At the DFT (r2SCAN) level, PdPt2Cu (space group R-3m) shows a site moments (Pd) of 0.38 μB, a site moments (Pt) of 0.14 μB and a site moments (Cu) of 0.06 μB.

At the DFT (r2SCAN) level, intermetallic Ti<sub>6</sub>CoGa<sub>2</sub> (space group P-62m, no. 189) shows a resistivity times mean free path along worst axis of 22.9 ×10⁻¹⁶ Ω m².

At the r²SCAN+rVV10 shifted to the HSE06 gap level, the potassium strontium neptunium bromide K<sub>2</sub>SrNpBr<sub>8</sub> (space group P2/m, no. 10) shows a refractive index at 589 nm (at 36° from a) of 1.79, a refractive index at 589 nm (along b) of 1.82 and a refractive index at 589 nm (at 36° from c) of 1.83.

At the DFT (r2SCAN) level, YMgB<sub>5</sub>O<sub>10</sub> (space group P2<sub>1</sub>/c, no. 14) shows a mean electron effective mass of 1.90 electron masses.